Computed values

ScGe<sub>2</sub>SbTe<sub>5</sub> (space group P3m1, No. 156), under an applied pressure of 1 GPa by LDA => calculated band gap 0.43 eV
Sn4SiGe3 (space group Pmm2) by GGA-PBEsol => calculated band gap 0.00 eV
Cs<sub>2</sub>InCl<sub>5</sub> (space group P4/mmm, No. 123), uniaxial strain ε = +0.5% along [100] by GGA-PBEsol => calculated band gap 2.90 eV
MgCdScN (space group Pm, No. 6), ordered Pm structure with 33% unlike-atom pairs by HSE => calculated band gap 0.28 eV
CrFBr<sub>2</sub> (space group Immm, No. 71), using the CrFCl<sub>2</sub> cell parameters by GW (G₀W₀@HSE06) => calculated band gap 3.53 eV
C<sub>2</sub>H<sub>6</sub>Cd (space group P2<sub>1</sub>/c, No. 14), [010]–[100] shear strain: +6.75% by sX-LDA => calculated band gap 4.03 eV
ordered PtS<sub>1.25</sub>Te<sub>0.75</sub> (space group Pm, No. 6) by r²SCAN+rVV10 => calculated band gap 0.00 eV
MoIrCo5Al (space group Amm2), -1.5% biaxial strain in the (100) plane, other dimensions held by GAM => calculated band gap 0.00 eV